cubic NbIr3 (111) grown on hexagonal magnesium (0001) | r²SCAN+rVV10 | W_sep 3.01 J/m^2 | shortest nearest-neighbor distance across the interface 2.56 Å | contact potential difference Φ(film) − Φ(substrate) 1.51 eV
P6/mmm YB2(10-10) on Pnma PdGe(101) | r²SCAN+rVV10 | W_sep 2.79 J/m^2 | shortest nearest-neighbor distance across the interface 1.97 Å | contact potential difference Φ(film) − Φ(substrate) 0.211 eV